Computed values

Calculations on the reaction CH3C(CH)CHC(CH2)CH2* → CH3C(C)CHC(CH2)CH2* + H* on Ru(10-15) with optB88-vdW//rev-vdW-DF2 (remark: not checked against measurements) yield a surface reaction energy ΔE, each adsorbate in its own cell of -0.51 eV.
With HSE06-D3(BJ)//r2SCAN+rVV10, we obtain for the reaction MoF6 → MoF5* + F* on pristine amorphous Al<sub>2</sub>O<sub>3</sub> (1.11 nm² supercell) (remark: not checked against measurements; one patch of a glass that a learned potential made) a final-state energy with products adsorbed, relative to reactants at infinite separation of -2.58 eV.
Calculations on the reaction Ta(NH)* → TaN* + H* on N-terminated ε-TaN(10-11) with r2SCAN+rVV10//rev-vdW-DF2 (remark: this method puts whole depositions too far uphill) yield a surface reaction energy ΔE, each adsorbate in its own cell of -0.85 eV.
With optB88-vdW//rev-vdW-DF2, we obtain for the elementary step Pt(PF<sub>3</sub>)<sub>2</sub>* → Pt(PF<sub>3</sub>)* + PF<sub>3</sub>* on Si-terminated PtSi(011) (b < a < c setting) (remark: this method puts whole depositions too far uphill) a surface reaction energy ΔE, each adsorbate in its own cell of 0.64 eV.
With r2SCAN+rVV10//rev-vdW-DF2, we obtain for the reaction Ru(CH3C(CH2)C(CH2)CH2)* → Ru* + CH3C(CH2)C(CH2)CH2* on Al-terminated RuAl(100) (remark: this method puts whole depositions too far uphill) a surface reaction energy ΔE, each adsorbate in its own cell of 0.84 eV.
With rev-vdW-DF2, we obtain for CCHO* dissociation to CCO* + H* at the (111) surface of molybdenum (remark: not checked against measurements) a surface reaction energy ΔE, each adsorbate in its own cell of -0.27 eV.
With optB88-vdW//r2SCAN+rVV10, we obtain for the reaction O-H* + MoCl5 → O-MoCl4* + HCl at a full inhibitor layer of butanethiol (bound by BuSH + OH* → C4H9S* + H2O; 4.1 per nm²), less one molecule per cell, on amorphous WO3 with 4.1 OH per nm² (a model of tungsten's native oxide) (1.46 nm² cell) (remark: not checked against measurements; a structure isn't fully relaxed; one patch of a glass that a learned potential made) an overall energy change of reaction from isolated reactants to isolated products of 0.47 eV.
Calculations on the reaction SiI2N(C(CH3)(NCH3))(CH3)* → SiIN(C(CH3)(NCH3))(CH3)* + I* on Si-terminated MnP-type RhSi(011) (axes b < a < c) with rev-vdW-DF2 (remark: not checked against measurements) yield a surface reaction energy ΔE, each adsorbate in its own cell of -0.64 eV.
Calculations on the reaction [C5H7O2]* + Hf(NMe2)4 → NMe2* + [C5H7O2]Hf(NMe2)3* (Hf(NMe2)4 = tetrakis(dimethylamido)hafnium) at a full inhibitor layer of acetylacetone (enol) (bound by Hacac → C5H7O2* + ½ H2; 2.7 per nm²), less one molecule per cell, on clean cobalt (0001) surface (1.47 nm² supercell) with optB88-vdW//r2SCAN+rVV10 (remark: not checked against measurements) yield a final-state energy with products adsorbed, relative to reactants at infinite separation of -1.02 eV.
Calculations on the reaction O-H* + Ti(NMe2)4 → O-Ti(NMe2)3* + HNMe2 (Ti(NMe2)4 = tetrakis(dimethylamido)titanium) at a full inhibitor layer of acetic acid (bound by AcOH + OH* → C2H3O2* + H2O; 3.4 per nm²) on amorphous SiO<sub>2</sub> film surface with an areal OH density of 4.1/nm² (1.45 nm² supercell) with ωB97M-V//r2SCAN+rVV10 (remark: not checked against measurements; one patch of a glass that a learned potential made; the slab has a lower form) yield a final-state energy with products adsorbed, relative to reactants at infinite separation of -0.70 eV and an overall energy change of reaction from isolated reactants to isolated products of -0.55 eV.
Calculations on the reaction MoO(OH)Cl* → MoO(OH)* + Cl* on Mo/N-terminated β-Mo2N(001) with rev-vdW-DF2 (remark: this method puts whole depositions too far uphill) yield a surface reaction energy ΔE, each adsorbate in its own cell of -0.30 eV.
With optB88-vdW//r2SCAN+rVV10, we obtain for the reaction O-H* + WCl5 → O-WCl4* + HCl on amorphous HfO<sub>2</sub> film surface with an areal OH density of 6.7/nm² (1.19 nm² supercell) (remark: not checked against measurements; one patch of a glass that a learned potential made) a ΔE<sub>r</sub> for non-interacting reactants going to non-interacting products, with the surface annealed of -2.14 eV.
With r2SCAN+rVV10, we obtain for the reaction BuSH → SBu* + H* (by S-H scission; BuSH = butanethiol) on bare W(110) (1.13 nm² cell) (remark: not checked against measurements) a final-state energy with products adsorbed, relative to reactants at infinite separation of -3.86 eV.
With r2SCAN+rVV10, we obtain for the reaction Ca-O + H2O → Ca-OH + H-O of one molecule with one Ca-O bond in amorphous-phase CaMgSi<sub>2</sub>O<sub>6</sub> (one typical site with d(Ca–O) = 2.27 Å, CN(attacked Ca) = 6 O, CN(leaving O) = 1 Si + 2 Ca, angles at O = 117° and 135° to this bond) (remark: this method missed its lab check on reaction energies; a learned potential made the glass; other bonds change too; the search is unsure in glasses with a metal; the attacked bond doesn't fully break) an energy of reaction from the separated gas molecule and glass, negative when energetically favored of 0.43 eV.
Calculations on the reaction SiH2Cl2(g) → SiHCl2* + H* (dissociative adsorption) at two neighbouring rebonded atoms at a step's foot (bare Ge and bare Ge) on stepped Si(001)-(2×1) with rebonded SB steps, H-terminated except at the reaction site (4.73 nm² surface cell) with rev-vdW-DF2//r2SCAN+rVV10 (remark: not checked against measurements) yield a reaction energy with the separated reactants as the zero of energy, to the product of -2.00 eV.
Calculations on the decomposition of CH<sub>2</sub>C(O)CHCCH* to CH<sub>2</sub>C(O)CHCC* and H* on the Sc/Si-terminated (010) surface of ScSi indexed with c < a < b with rev-vdW-DF2 (remark: not checked against measurements) yield a surface reaction energy ΔE, each adsorbate in its own cell of 0.26 eV.